Calculated properties

substitutional N on the O site plus added H near the a-SiO2/a-InGaZnO4 heterointerface (interface model 2), depth in a-InGaZnO4 = 6.4 Å, relative to interface 1
functional: TASK
remark: one site in one model; one charge is only metastable; the glass itself may hold the carrier; the same calculation in HSE06 missed its lab check
transition level above valence band of amorphous InGaZnO4 (+2/+1): -0.40 eV

N-on-O substitutional defect near the amorphous Al2O3/amorphous InGaZnO4 heterointerface, depth in a-InGaZnO4 = 0.6 Å, relative to interface 2
functional: TASK
remark: one site in one model; a metastable level in HSE06; includes a wider rearrangement of the stack; an unsure charge correction; the same calculation in HSE06 missed its lab check
transition level above valence band of amorphous InGaZnO4 (+3/+2): 1.10 eV

near-interface Ga vacancy with added H in an amorphous HfO2/amorphous InGaZnO4 stack, depth in a-InGaZnO4 = 1.0 Å, relative to interface 1
functional: r²SCAN
remark: one site in one model; the glass itself may hold the carrier; includes a wider rearrangement of the stack; an unsure charge correction; its depth differs with its charge; the same calculation in HSE06 missed its lab check
transition level above valence band of amorphous InGaZnO4 (+3/+1): 0.44 eV
transition level above valence band of amorphous InGaZnO4 (+1/0): 0.87 eV